Calculated properties

compound & space group & system & method & remark & result & expt. \\
\hline
KCuH2O2 & Pm, No. 6 & - & SevenNet-0 (machine-learned potential) & - & lowest optical phonon frequency at Γ (imaginary shown as negative) 26.26 cm⁻¹ & - \\
In3GaAs2Sb2 & Cm & +2.4% biaxial strain in the (010) plane, other dimensions held & PET-OMat-S (machine-learned potential) & - & energy difference ΔE with respect to the unstrained lattice 11.11 meV atom⁻¹; average in-plane stress (tensile positive) 2.240 GPa & - \\
Al5As2Sb3 & I-4m2 & +1.5% biaxial strain in the (001) plane, other dimensions held & mBJ & - & computed band gap 1.43 eV & - \\
SnPbSeTe & P4/mmm, No. 123 & - & PET-OMAD-S (machine-learned potential) & - & lowest optical phonon frequency at Γ (imaginary shown as negative) -78.39 cm⁻¹ & - \\
CrB-type YSi & Cmcm & - & PBE & - & crystal density 4.481 g/cm3; mean nearest-neighbour distance 2.728 Å; unit-cell edge length a 4.280 Å; lattice constant b 10.56 Å; c-axis length 3.837 Å; mean Y-site bond distance (CN = 15) 3.371 Å & density = 4.53 g/cm³ (X-ray), a = 4.25, c = 3.83 Å (on the paper's own axes) \\
Hf3TaTi2N6 & C2/m, No. 12 & - & PET-OMAD-S (machine-learned potential) & - & GH 148.6 GPa; VRH Young's modulus 378.7 GPa; isotropic Poisson ratio (VRH) 0.274; vL (polycrystal) 6.386 km s⁻¹; transverse elastic wave velocity in the polycrystal 3.561 km s⁻¹; θD from elastic constants 537.6 K & - \\
Li2AlPTe & P4/mmm, No. 123 & - & PBEsol & - & average volume per atom 19.1 Å3/atom & - \\
Nb2CN & P4/nmm, No. 129 & uniaxial [001] strain of +4.5% & PBE & - & average volume per atom 11.4 Å3/atom & - \\
ordered Sc0.8In0.2N & R-3m, No. 166 & uniaxial [11-20] strain of -1% & LDA & doubtful: the gap is so narrow that the bands may be inverted & me* 0.34 m0 & - \\
Co2SO5 & C2, No. 5 & - & PBE+U & - & average volume per atom 12.9 Å3/atom & - \\
Ga3Al3P5As & P3m1 & - & GFN1-xTB (tight binding) & without LO-TO splitting & top zone-centre optical mode 415 cm⁻¹ & - \\
ordered Ca3Sn0.5Si0.5N & Fm-3m, No. 225 & - & PBEsol & - & isotropic Poisson ratio (VRH) 0.229; vL (polycrystal) 6.002 km s⁻¹; transverse elastic wave velocity in the polycrystal 3.557 km s⁻¹; θD from elastic constants 418.4 K & - \\
ordered Sn0.25Ge0.75 & P-3m1, No. 164 & (0001) in-plane biaxial strain of +1.5% & GFN1-xTB (tight binding) & without LO-TO splitting & top zone-centre optical mode 234 cm⁻¹ & - \\
Hf3Nb2 & P3m1 & - & PBEsol & - & density of states N(E) averaged over approximately EF ± 0.2 eV 1.339 states/eV per atom & - \\
GeBiSbSe4 & I-4m2, No. 119 & - & PET-OMAD-S (machine-learned potential) & - & average volume per atom 25.9 Å3/atom & - \\
FeCo2Ni & P4/mmm, No. 123 & uniaxial [100] strain of -1% & LDA & - & c-axis length 3.448 Å; crystal density 9.516 g/cm3; mean nearest-neighbour distance 2.423 Å; shortest Fe–neighbor distance in the first coordination shell 2.423 Å; d_max from Fe to its first coordination shell 2.440 Å; mean lateral strain ε_lat 0.408 % & - \\
AuCuIn & P3m1, No. 156 & - & PBE & - & unit-cell edge length a 4.483 Å; crystal density 11.51 g/cm3; mean nearest-neighbour distance 2.719 Å & - \\
ordered Sn0.5Ge0.5AlO3 & R3, No. 146 & (0001) in-plane biaxial strain of +2.4%, no out-of-plane cell relaxation & PBEsol & - & energy difference ΔE with respect to the unstrained lattice 15.74 meV atom⁻¹; average in-plane stress (tensile positive) 10.20 GPa & - \\
CaCl2 & Fm-3m & +3% biaxial strain in the (001) plane & PBEsol & without LO-TO splitting & top zone-centre optical mode 201 cm⁻¹ & - \\
AsTaO4 & Cmmm, No. 65 & - & PBEsol & - & formation energy from the elements -2.01 eV/atom & - \\
TaNb2WGe4 & R3m, No. 160 & - & PET-OMAD-S (machine-learned potential) & - & elastic stiffness c44 90.01 GPa & - \\
half-Heusler LuNiBi & F-43m, No. 216 & - & PBE & - & average volume per atom 21.9 Å3/atom & - \\
ZrFe4Al8 & I4/mmm, No. 139 & ferromagnetic & LDA & - & density of states N(E) averaged over approximately EF ± 0.4 eV 0.597 states/eV per atom; spin polarisation in the vicinity of the Fermi level -15.85 %; largest single-site spin moment (m_max) 1.222 Bohr magnetons & - \\
NaLaTi2O6 (sodium lanthanum titanate) & P4/mmm, No. 123 & - & GW (G₀W₀@PBEsol) & - & computed band gap 3.56 eV & - \\
ordered CdS0.5Se0.5 & - & 2D form & PBEsol & - & mean nearest-neighbour distance 2.671 Å; thickness between the outermost atoms 3.138 Å; unit-cell edge length a 3.803 Å; mean Cd-site bond distance (CN = 3) 2.706 Å & - \\
ordered AlSe0.5S0.5 & P-3m1, No. 164 & - & PBE+D3(BJ) & - & average volume per atom 22.9 Å3/atom & - \\
LaCl3 (lanthanum chloride) & P63/m, No. 176 & with the lattice vectors of LaBr3 & revPBE+D3 & without LO-TO splitting & top zone-centre optical mode 219 cm⁻¹ & - \\
BaVSe3 & P63/mmc, No. 194 & spin-restricted & optB88-vdW & - & density of states N(E) averaged over approximately EF ± 0.2 eV 1.070 states/eV per atom & - \\
BiSbSe2I2 & Pmn21, No. 31 & (010) in-plane biaxial strain of -2.25%, no out-of-plane cell relaxation & PBE+D3(BJ) & - & mean nearest-neighbour distance 2.868 Å; shortest Sb–neighbor distance in the first coordination shell 2.643 Å; d_max from Sb to its first coordination shell 2.761 Å & - \\
Hf3Nb3Al2C4 & P-3m1, No. 164 & +1.5% strain along [0001], no Poisson relaxation & PET-MAD-S 1.6 (machine-learned potential) & - & energy difference ΔE with respect to the unstrained lattice 2.116 meV atom⁻¹; uniaxial normal stress (compression negative) 3.280 GPa & - \\
Pb2SnTiO6 & P4/mmm, No. 123 & at p = 6 GPa & PBEsol & doubtful & me* 0.68 m0 & - \\
BAlN2 & P-6m2 & - & rSCAN & - & average volume per atom 9.7 Å3/atom & - \\